Simulation summary

HfTa₅B₄ in P4/m, #83 was studied in r2SCAN, where its nearest neighbours (B–B) equals 1.88 Å, its nearest neighbours (Ta–B) equals 2.44 Å and its nearest neighbours (Hf–B) equals 2.55 Å.
Within r2SCAN, FePd12Sb3 in P4/mmm is found to have a nearest neighbours (Fe–Pd) of 2.73 Å, a nearest neighbours (Pd–Pd) of 2.73 Å and a nearest neighbours (Pd–Sb) of 2.78 Å.
Cs4RbAt5 in Immm was studied in r²SCAN+rVV10, where its nearest neighbours (Rb–At) equals 3.77 Å and its nearest neighbours (Cs–At) equals 3.88 Å.
Tl₂ZnGeSe₄ in I-42m, #121 was studied in r²SCAN+rVV10, where its nearest neighbours (Ge–Se) equals 2.38 Å, its nearest neighbours (Zn–Se) equals 2.49 Å and its nearest neighbours (Tl–Tl) equals 3.22 Å.
Within r²SCAN+rVV10, C₁₈H₁₅AgN₄O₄ in P-1, #2 is found to have a nearest neighbours (C–H) of 1.08 Å, a nearest neighbours (O–H) of 1.21 Å, a nearest neighbours (C–O) of 1.23 Å, a nearest neighbours (C–N) of 1.32 Å and a nearest neighbours (Ag–N) of 2.13 Å.
Within r2SCAN, alpha-aluminum oxyhydroxide is found to have a nearest neighbours (O–H) of 0.99 Å and a nearest neighbours (Al–O) of 1.85 Å.
Within r2SCAN, Ba₂CuGa₄Ge₃ in P-4m2, #115 is found to have a nearest neighbours (Cu–Ga) of 2.61 Å, a nearest neighbours (Ga–Ge) of 2.61 Å and a nearest neighbours (Ba–Cu) of 3.43 Å.
PuHO in P4/nmm was studied in r2SCAN, where its nearest neighbours (Pu–O) equals 2.32 Å and its nearest neighbours (Pu–H) equals 2.47 Å.
Within r2SCAN, HgPdRh₂O₆ in Cmmm, #65 is found to have a nearest neighbours (Rh–O) of 1.93 Å, a nearest neighbours (Pd–O) of 2.00 Å and a nearest neighbours (Hg–O) of 2.44 Å.
CuIn in Cmcm was studied in r2SCAN, where its nearest neighbours (Cu–Cu) equals 2.52 Å and its nearest neighbours (Cu–In) equals 2.72 Å.
Sr₃Pt₈Bi in R3m, #160 was studied in r2SCAN, where its nearest neighbours (Pt–Pt) equals 2.73 Å, its nearest neighbours (Pt–Bi) equals 2.93 Å and its nearest neighbours (Sr–Pt) equals 3.14 Å.
LaMg₅Ag₄ in P4/mmm, #123 was studied in r2SCAN, where its nearest neighbours (Mg–Ag) equals 2.86 Å and its nearest neighbours (La–La) equals 3.32 Å.